DFT results

With rev-vdW-DF2, we obtain for the band of the O-H stretch of hydrogen-bonded OH bonded to Si (one mode per cell) at the reacting site before the step B-O-H* + Hf(NMe2)4 → B-O-Hf(NMe2)3* + HNMe2 (earlier: BCl3 binds at O-H and loses Cl as HCl, then H2O replaces the grafted group's Cl with OH, releasing HCl (twice)) on α-cristobalite SiO2(101) with 4.9 single silanols per nm² (1.6 nm² cell) (remark: not checked against measurements) an IR intensity per cell with the field normal to the surface of 52 km/mol.